orthorhombic Pca2₁ ZrO₂, (011) film at -3% biaxial strain, single domain, axis 1 the long one and 3 along the polarization as counted from fluorite | DFT-LDA (remark: not checked against measurements) | piezoelectric tensor component e33: -2.57 C/m2 | piezoelectric tensor component e31: -0.58 C/m2 | piezoelectric tensor component e32: -1.65 C/m2 | piezoelectric tensor component e15: 0.05 C/m2 | piezoelectric tensor component e24: 1.08 C/m2
Pca2₁ HfO₂ with Sc on 3.12% and Nb on 3.12% of the cation sites, stress-free, one quasi-random Hf30ScNbO64 cell, single domain, axis 1 the long one and 3 along the polarization as counted from fluorite | DFT-LDA (remark: not checked against measurements) | piezoelectric tensor component e33: -1.45 C/m2 | piezoelectric tensor component e31: -1.33 C/m2 | piezoelectric tensor component e32: -1.38 C/m2 | piezoelectric tensor component e15: -0.18 C/m2 | piezoelectric tensor component e24: 0.72 C/m2
yttrium-substituted ZrO₂ in the ferroelectric o-phase (Pca21) with a cation doping level of 12.5%, a compensating vacancy concentration of 3.12% of O sites and sequential dopant filling of adjacent (001) cation layers, stress-free, Zr28Y4O62 cell, single domain, axis 1 the long one and 3 along the polarization as counted from fluorite | HSE (remark: not checked against measurements; the polar phase is strongly distorted; functionals disagree widely) | piezoelectric tensor component e33: 0.42 C/m2
wurtzite AlN with 2.08% Mg on the cation sublattice and 2.08% O on the anion sublattice, stress-free, one quasi-random Al47MgN47O cell, single domain | DFT-LDA (remark: not checked against measurements) | piezoelectric tensor component e33: 1.67 C/m2 | piezoelectric tensor component e31: -0.67 C/m2 | piezoelectric tensor component e15: -0.37 C/m2 | clamped-film piezoelectric coefficient e31,f: -1.19 C/m2
polar orthorhombic (Pca21) ZrO2 with La on 3.12% of the cation sites, Gd on 3.12% of the cation sites and compensating vacancies on 1.56% of the O sites, stress-free, one quasi-random Zr30LaGdO63 cell, single domain, axis 1 the long one and 3 along the polarization as counted from fluorite | r²SCAN (remark: not checked against measurements) | piezoelectric tensor component e33: -1.55 C/m2 | piezoelectric tensor component e31: -1.74 C/m2 | piezoelectric tensor component e32: -1.99 C/m2 | piezoelectric tensor component e15: -0.28 C/m2 | piezoelectric tensor component e24: 0.68 C/m2
GaN (wurtzite), Sc content 33.3% of all cation sites, adjacent basal planes filled in turn by Sc, stress-free, Ga32Sc16N48 cell, single domain | HSE (remark: not checked against measurements) | piezoelectric tensor component e33: 0.97 C/m2 | piezoelectric tensor component e31: -0.36 C/m2 | piezoelectric tensor component e15: -0.35 C/m2 | clamped-film piezoelectric coefficient e31,f: -0.74 C/m2
Sc- and F-doped o-HfO₂ (Pca2₁), Sc on 3.12% of cation sites and F on 1.56% of anion sites, stress-free, one quasi-random Hf31ScO63F cell, single domain, axis 1 the long one and 3 along the polarization as counted from fluorite | r2SCAN+rVV10 (remark: not checked against measurements) | piezoelectric tensor component e33: -1.34 C/m2 | piezoelectric tensor component e31: -1.53 C/m2 | piezoelectric tensor component e32: -1.42 C/m2 | piezoelectric tensor component e15: -0.24 C/m2 | piezoelectric tensor component e24: 0.61 C/m2
Be-substituted wurtzite GaN, 6.25% on cation sites, with 2.08% of N sites vacant to compensate, stress-free, one quasi-random Ga45Be3N47 cell, single domain | GGA-PBEsol (remark: not checked against measurements) | piezoelectric tensor component e33: 0.76 C/m2 | piezoelectric tensor component e31: -0.39 C/m2 | piezoelectric tensor component e15: -0.27 C/m2 | clamped-film piezoelectric coefficient e31,f: -0.58 C/m2
Pca2₁ ZrO₂ with Gd on 12.5% and Nb on 12.5% of the cation sites, stress-free, one quasi-random Zr24Gd4Nb4O64 cell, single domain, axis 1 the long one and 3 along the polarization as counted from fluorite | DFT-LDA (remark: not checked against measurements) | piezoelectric tensor component e33: -2.25 C/m2 | piezoelectric tensor component e31: -1.59 C/m2 | piezoelectric tensor component e32: -1.90 C/m2 | piezoelectric tensor component e15: -0.22 C/m2 | piezoelectric tensor component e24: 0.91 C/m2
polar Pca2₁ phase of HfO₂ with 6.25 cat.% Lu and compensating vacancies on 1.56% of O sites, (001) film at 0% biaxial strain, one quasi-random Hf30Lu2O63 cell, single domain, axis 1 the long one and 3 along the polarization as counted from fluorite | r²SCAN (remark: not checked against measurements) | piezoelectric tensor component e33: -1.15 C/m2 | piezoelectric tensor component e31: -1.57 C/m2 | piezoelectric tensor component e32: -1.33 C/m2 | piezoelectric tensor component e15: -0.24 C/m2 | piezoelectric tensor component e24: 0.60 C/m2
Mg-Si co-doped wurtzite GaN with 4.17% Mg and 4.17% Si on the cation sites, stress-free, one quasi-random Ga44Mg2Si2N48 cell, single domain | r²SCAN (remark: not checked against measurements) | piezoelectric tensor component e33: 0.75 C/m2 | piezoelectric tensor component e31: -0.41 C/m2 | piezoelectric tensor component e15: -0.29 C/m2 | clamped-film piezoelectric coefficient e31,f: -0.60 C/m2
Zn-Si co-doped wurtzite GaN with 8.33% Zn and 8.33% Si on the cation sites, (0001) film at -2% biaxial strain, one quasi-random Ga40Zn4Si4N48 cell, single domain | r²SCAN (remark: not checked against measurements) | piezoelectric tensor component e33: 0.45 C/m2 | piezoelectric tensor component e31: -0.63 C/m2 | piezoelectric tensor component e15: -0.38 C/m2 | clamped-film piezoelectric coefficient e31,f: -0.74 C/m2
wurtzite Al₀.₆₇Sc₀.₃₃N with 8.33% La on the cation sublattice, stress-free, one quasi-random Al28Sc16La4N48 cell, single domain | DFT-LDA (remark: not checked against measurements) | piezoelectric tensor component e33: 2.65 C/m2 | piezoelectric tensor component e31: -0.68 C/m2 | piezoelectric tensor component e15: -0.46 C/m2 | clamped-film piezoelectric coefficient e31,f: -2.35 C/m2
Pca2₁ HfO₂ with Ga on 12.5% and Ta on 12.5% of the cation sites, stress-free, one quasi-random Hf24Ga4Ta4O64 cell, single domain, axis 1 the long one and 3 along the polarization as counted from fluorite | DFT-LDA (remark: not checked against measurements; functionals disagree widely) | piezoelectric tensor component e33: -1.71 C/m2
wurtzite GaN with 16.7% B on the cation sublattice, (0001) film at -3% biaxial strain, one quasi-random Ga40B8N48 cell, single domain | r²SCAN (remark: not checked against measurements) | piezoelectric tensor component e33: -0.31 C/m2 | piezoelectric tensor component e31: -0.68 C/m2 | piezoelectric tensor component e15: -0.41 C/m2 | clamped-film piezoelectric coefficient e31,f: -0.60 C/m2
polar orthorhombic (Pca21) ZrO2 with Si on 6.25% of the cation sites and Ce on 6.25% of the cation sites, stress-free, one quasi-random Zr28Si2Ce2O64 cell, single domain, axis 1 the long one and 3 along the polarization as counted from fluorite | DFT-LDA (remark: not checked against measurements) | piezoelectric tensor component e33: -2.06 C/m2 | piezoelectric tensor component e31: -1.41 C/m2 | piezoelectric tensor component e32: -1.86 C/m2 | piezoelectric tensor component e15: -0.14 C/m2 | piezoelectric tensor component e24: 0.97 C/m2